Computed values

Si(001)-(2×1):H surface with SB steps of the nonrebonded type, bare only at the reaction site, reaction GeH3* + H* → GeH2* + H2(g) (elimination from an adsorbed fragment; the group's H leaves with the other site's H) at two neighbouring atoms of a step's edge (Si-GeH3 and Si-H), A = 4.73 nm² per surface cell / HSE06-D3(BJ)//r2SCAN+rVV10 (remark: not checked against measurements; other bonds change too; the path's product lies well above the lowest) / net reaction energy to the desorbed, separated products: 2.22 eV / reaction energy to the adsorbed products, before desorption: 2.14 eV / product desorption energy: 0.07 eV
SiBr2N(CH3)2* on ScSi(010) (Sc/Si termination, cell with c < a < b) / r2SCAN+rVV10//rev-vdW-DF2 (remark: the same calculation in rev-vdW-DF2 missed its lab check; some starts fell apart, so it may be short-lived) / E_form relative to CH4, NH3, SiH4, HBr and H2 gases: -2.08 eV
bare tungsten(110), (dimethylamino)trimethylsilane adsorbed, A = 1.13 nm² per cell / transition-state theory on r2SCAN+rVV10 / Arrhenius activation energy for molecular desorption (250 °C): 1.33 eV / log10(A_des / s⁻¹) for molecular desorption at 250 °C: 19.1 / log10 of the molecular desorption rate constant in s⁻¹ at 150 °C: 3.1 / log10 of the molecular desorption rate constant in s⁻¹ at 250 °C: 6.2 / log10 of the molecular desorption rate constant in s⁻¹ at 350 °C: 8.3 / log10 of the molecular desorption rate constant in s⁻¹ at 450 °C: 9.7
N/Cu(110) with 8.4 N atoms nm⁻² adsorbed on the originally clean surface, reaction N(g) → N(surface), surface area of 0.72 nm² per cell / RPBE//r2SCAN+rVV10 (remark: r2SCAN+rVV10 missed its lab check; a rebuilt layer, which a real surface needn't reach) / average reaction energy from zero to this coverage: -3.98 eV